Simulation summary

compound	symmetry	theory	remark	energy of formation [eV per atom]
YRu4Sn6	I-42m	DFT (PBEsol)	-	-0.35
SrZn2As2 (strontium zinc arsenide)	I4/mmm	MS-PBEl	doubtful: it includes the strain energy of another functional's geometry	-0.60
CrMo3Fe16Rh4 intermetallic	P-43m	r2SCAN meta-GGA	doubtful	0.09
YZn2Ga intermetallic	P6_3/mmc	r2SCAN meta-GGA	-	-0.44
Cd2Hg2S2SeTe	Amm2	DFT (PBEsol)	-	-0.33
Pb4S4Se3Sr4Te	R3m	DFT (PBEsol)	-	-1.28
HfRuPtSi2	I-4m2	DFT (PBEsol)	-	-0.83
AsSc4Se3	I4/mmm	PET-OMat-S (machine-learned potential)	-	-1.56
Ca2Ga6GeSi	Amm2	AM05	doubtful: it includes the strain energy of another functional's geometry	-0.32
Al2GaHf3NiPd2	Amm2	r2SCAN+rVV10	-	-0.73
SrPuO4 (strontium plutonium oxide)	R-3m	MACE-MPA-0 (machine-learned potential)	-	-2.95
SrPdSi (strontium palladium silicide)	P2_13	DFT-LDA	doubtful: it includes the strain energy of another functional's geometry	-0.79
AgAuBa2Mg4Si2	Amm2	optB86b-vdW	doubtful: it includes the strain energy of another functional's geometry	-0.43
Y2HfGa2	P4/mbm	DFT (PBEsol)	-	-0.49
PtPdV6Si2Ge2	Pm	SCAN	doubtful: it includes the strain energy of another functional's geometry	-0.42
Al3GaO4 (aluminum gallium oxide)	C2	HSE06 hybrid DFT	-	-2.29